| Formula | Case | Functional | Remark | Result |
|---|---|---|---|---|
| interstitial P in the subsurface of Al-terminated Al3Ti(110) | 1.4 × 10¹⁴ P atoms/cm², most stable position down to a depth of 2.15 Å | rev-vdW-DF2 | a host atom moved far off its site; metastable, as a structure with a displaced host atom lies over 1 eV lower | signed vertical distance of P above the clean slab's top atoms -1.31 Å; distance from the phosphorus atom to its nearest aluminum neighbor 2.25 Å; distance from the phosphorus atom to its nearest titanium neighbor 2.63 Å; net charge on phosphorus (Bader partitioning) -2.53 e |
| transition state for diffusion of P into the Si-terminated C54-TiSi2(111) surface | axes a < b < c, 1.5 P atoms/nm², between its most stable site on the surface and that up to 2.15 Å deep | rev-vdW-DF2 | the clean surface is partly reconstructed; the saddle leads to a state with a displaced host atom | signed vertical distance of P above the clean slab's top atoms -1.28 Å; distance from the phosphorus atom to its nearest titanium neighbor 2.33 Å; distance from the phosphorus atom to its nearest silicon neighbor 2.35 Å; net charge on phosphorus (Bader partitioning) -1.35 e |